rhombohedral CrAgS2 in R-3m / r2SCAN / calculated E_g^dir: 1.77 eV